Calculated properties

According to PET-OMat-S (machine-learned potential), Ba4Mg2CuAuSn4 (Imm2) has a cell volume per atom of 33.7 Å³/atom.
At the DFT (LDA) level, Ca2BiSb2 (Immm) shows an electronic DOS in a window of about ±0.2 eV centered on the Fermi energy of 0.408 states/eV per atom.
At the PET-MAD-S 1.6+D3(BJ) (machine-learned potential) level, Cs2LaLuS4 (P-3m1, No. 164) shows a cell volume per atom of 29.5 Å³/atom.
At the hybrid DFT (HSE06) level, Ta5VC6 (P-3m1, No. 164) shows a calculated band-gap energy of 0.00 eV.
According to GFN1-xTB (tight binding), NbSi3C4 (Cm, No. 8) has an electronic DOS in a window of about ±0.2 eV centered on the Fermi energy of 0.780 states/eV per atom.
At the hybrid DFT (HSE06) level, GaAlAsSb (Pmm2) (-0.5% biaxial strain in the (001) plane) shows a calculated band-gap energy of 0.83 eV.
At the DFT-PBEsol level, Pb2Sn2HgSe5 (Cm, No. 8) shows a bulk modulus B of 43 GPa.
According to DFT-PBEsol, Cu2SnS3 (Imm2, No. 44) (P = 6 GPa) has a frequency of the lowest Γ-point optical mode (negative values denote imaginary frequencies) of 55.18 cm⁻¹.
At the BEEF-vdW level, PdAu4Sn (C2/m, No. 12) shows a cell volume per atom of 19.0 Å³/atom.
According to LDA (VWN), LaAlSeS (Pm, No. 6) (remark: doubtful) has a reciprocal of the direction-averaged inverse hole effective mass of 1.107 m0.
At the DFT-PBEsol level, Zr4Ta4AgAu3 (I4mm, No. 107) shows a cell volume per atom of 18.6 Å³/atom.
At the AM05 level, Ga3SnCN3 (Pm, No. 6) (remark: doubtful: the k-mesh, or the interpolation on it, may be too coarse) shows an average ε∞ of 7.180.
According to PET-OMat-S (machine-learned potential), Pt4Au (C2/m, No. 12) (remark: without LO-TO splitting) has a highest phonon wavenumber at q = 0 (without LO–TO splitting) of 175 cm⁻¹.
According to DFT (r2SCAN), MnCuPtAu (Pmmm, No. 47) has an enthalpy of formation of -0.37 eV/atom.
At the DFT-PBEsol level, Tl2BaSn2Te4 (C2/m) (-3% uniaxial strain along [010]) shows a frequency of the lowest Γ-point optical mode (negative values denote imaginary frequencies) of 23.81 cm⁻¹.
According to DFT (r2SCAN), Sc2O2S (Immm, No. 71) has a ρ_calc of 3.261 g/cm3, a nearest-neighbor distance averaged over all atoms of 2.184 Å, an a-axis length of 3.477 Å, a cell length b of 3.969 Å, a c-axis lattice parameter of 11.36 Å and a ⟨dNN⟩ (Sc site, 4-fold coordination) of 2.105 Å.